Calculated properties

La₆FeRuBi₂ (R3m)
functional: PET-OMat-S (machine-learned potential)
remark: doubtful: the cell and its end members may not have kept one structure
energy of mixing from La3FeBi and La3RuBi in the R3m structure: -4.399 meV/atom